Compound & Space group & Case & Method & Remark & Result \\
\hline
MoWTe4 & P-1 & neutral Te vacancy (site 1 of 4), 24-atom cell, from the pure elements & PET-OMat-S (machine-learned potential) & doubtful: it includes the strain energy of another functional's geometry & defect formation enthalpy ΔH$_f$ 2.98 eV \\
orthorhombic Ta$_2$O$_5$(010) surface & Pmmn & thickness t = 19.5 Å & PBE & doubtful: it includes the strain energy of another functional's geometry & surface energy γ 0.60 J/m2 \\
ScNbSe2Te2 & Pmn21 & sheet, 2 layers & PBE+D3(BJ) & doubtful & workfunction 5.05 eV \\
cubic ordered Al$_{0.75}$In$_{0.25}$N & P$\bar{4}$3m & neutral nitrogen self-interstitial, calculated in a cell of 32 atoms & HSE06@PBE & - & calculated occupied-unoccupied gap 2.074 eV; net spin magnetisation per cell 1 μB; max. atomic spin moment m$_s$ 0.154 μB \\
PbSO3 & P21/m & (010) surface, 10.6 Å film & PBEsol & - & conduction band minimum below the vacuum level 3.07 eV \\
luzonite Al$_{0.25}$Ga$_{0.75}$As & P$\bar{4}$3m & - & PBEsol & doubtful: it includes the strain energy of another functional's geometry & AlAs–GaAs mixing energy (F$\bar{4}$3m endmembers as reference) 3.125 meV/atom \\
rhombohedral ordered GaP$_{0.5}$Sb$_{0.5}$ & R3m & - & PBEsol & - & lattice parameter a 4.087 Å; c 40.12 Å \\
Sb2SSeTe & R3m & isolated sheet, N = 3 layers & PBE+D3(BJ) & - & calculated band gap 0.24 eV \\